DFT results

According to mBJ, Sb$_2$S$_3$ [R-3c, No. 167] has a photon energy at which the absorption coefficient reaches 10 μm⁻¹ of 2.261 eV, a 589 nm reflectivity of 33.35 %, a refractive index n (λ = 589 nm) of 3.724, an Im(ñ) at 589 nm of 0.186, a refractive index n (λ = 193 nm) of 1.161 and an Im(ñ) at 193 nm of 1.584. When Sb2S3 (amorphous) is measured, the refractive index is 2.943 (at 800 nm, ellipsometry). According to mBJ, Rb$_2$NaCoH$_6$ [P-3m1, No. 164] (under +3.6% shear between [0001] and [1-100]) has a photon energy at which the absorption coefficient reaches 10 μm⁻¹ of 5.802 eV, a 589 nm reflectivity of 4.674 %, a refractive index n (λ = 589 nm) of 1.552, an Im(ñ) at 589 nm of 0.000, a refractive index n (λ = 193 nm) of 1.668 and an Im(ñ) at 193 nm of 1.691. According to r2SCAN, ordered ZnSe$_{0.2}$Te$_{0.8}$ [I-4, No. 82] (at the lattice parameters of Zn$_5$STe$_4$) has a photon energy at which the absorption coefficient reaches 10 μm⁻¹ of 2.989 eV, a 589 nm reflectivity of 27.26 %, a refractive index n (λ = 589 nm) of 3.176, an Im(ñ) at 589 nm of 0.163, a refractive index n (λ = 193 nm) of 1.993 and an Im(ñ) at 193 nm of 2.388. According to HSE06, Pb$_2$GeO$_4$ [I4/mmm, No. 139] has a photon energy at which the absorption coefficient reaches 10 μm⁻¹ of 3.647 eV, a 589 nm reflectivity of 17.26 %, a refractive index n (λ = 589 nm) of 2.421, an Im(ñ) at 589 nm of 0.000, a refractive index n (λ = 193 nm) of 2.580 and an Im(ñ) at 193 nm of 1.095. According to PBEsol, Nb$_2$O$_5$ [Pnma, No. 62] has a photon energy at which the absorption coefficient reaches 10 μm⁻¹ of 3.870 eV, a 589 nm reflectivity of 16.02 %, a refractive index n (λ = 589 nm) of 2.335, an Im(ñ) at 589 nm of 0.000, a refractive index n (λ = 193 nm) of 1.907 and an Im(ñ) at 193 nm of 1.210. When Nb2O5 (B, C2/c) is measured, the refractive index is 2.64 (at 632.8 nm). At the r2SCAN level, MgCdAgInS$_4$ [Cm, No. 8] (under +5.4% shear between [001] and [010]) shows a photon energy at which the absorption coefficient reaches 10 μm⁻¹ of 3.246 eV, a 589 nm reflectivity of 18.23 %, a refractive index n (λ = 589 nm) of 2.476, an Im(ñ) at 589 nm of 0.170, a refractive index n (λ = 193 nm) of 2.277 and an Im(ñ) at 193 nm of 1.353. At the PBEsol level, HfZrSi$_2$C$_4$ [P3m1, No. 156] shows a photon energy at which the absorption coefficient reaches 10 μm⁻¹ of 0.940 eV, a 589 nm reflectivity of 31.88 %, a refractive index n (λ = 589 nm) of 3.415, an Im(ñ) at 589 nm of 0.748, a refractive index n (λ = 193 nm) of 2.270 and an Im(ñ) at 193 nm of 2.458. At the HSE06 level, CdSnO$_3$ [R-3c, No. 167] (biaxial ε$_∥$ = -2%, (0001) plane) shows a photon energy at which the absorption coefficient reaches 10 μm⁻¹ of 4.170 eV, a 589 nm reflectivity of 11.20 %, a refractive index n (λ = 589 nm) of 2.006, an Im(ñ) at 589 nm of 0.000, a refractive index n (λ = 193 nm) of 2.181 and an Im(ñ) at 193 nm of 0.417.